DFT results

| crystal | space group | method | electronic DOS at the Fermi energy [per eV per atom] |
|---|---|---|---|
| CaY₂Rh₉ | R3̄m, #166 | r2SCAN meta-GGA | 0.98 |
| Ca3Bi4 | Cmcm | r2SCAN+rVV10 | 0.38 |
| GdPb₃ | Pm3̄m, #221 | r2SCAN meta-GGA | 0.70 |
| LaPdGaN | P4/nmm, #129 | r2SCAN meta-GGA | 0.31 |
| Ag₂Zn₄Ga | C2/m, #12 | r2SCAN meta-GGA | 0.23 |
| Hf₂Mn₃Al | P6₃/mmc, #194 | r2SCAN meta-GGA | 0.65 |
| CuMnCr₄S₈ | F4̄3m, #216 | r2SCAN meta-GGA | 0.34 |
| Y2PdCu | P4/mmm | r2SCAN meta-GGA | 0.69 |
| MgIrAl2 | Cmcm | r2SCAN meta-GGA | 0.36 |
| Ag₅Au₂Ga₂ | C2/m, #12 | r2SCAN meta-GGA | 0.29 |
| Sc3B4 | Immm | r2SCAN meta-GGA | 0.41 |
| YIrGa₃ | P2₁/m, #11 | r2SCAN meta-GGA | 0.40 |
| GaIr₂O₆ | P321, #150 | r2SCAN meta-GGA | 0.47 |
| Ni₆GeB₂ | Immm, #71 | r2SCAN meta-GGA | 0.55 |
| HfPt₂Zn₃ | P6/mmm, #191 | r2SCAN meta-GGA | 0.56 |
| PtZn₂ | Immm, #71 | r2SCAN meta-GGA | 0.26 |